RhKSe₂(101̄0) slab (space group P3̄m1, trigonal), 9.9 Å film by HSEsol -> ionization potential (IP) 4.66 eV
RbScS2 (space group R-3m), (11-20) surface, 7.6 Å film by HISS -> ionization potential (IP) 5.39 eV